Simulation summary

crystal & method & remark & forward barrier E$_{a}$,fwd, referenced to the adsorbed reactant [eV] \\
\hline
reaction Hf(N(CH3)2)3(NH3)* → Hf(N(CH3)2)3(NH2)* + H* on Hf/N-terminated HfN(100) & rev-vdW-DF2 & this method missed its lab check; the barrier may be too low, as DFT didn't follow the whole path & 0.31 \\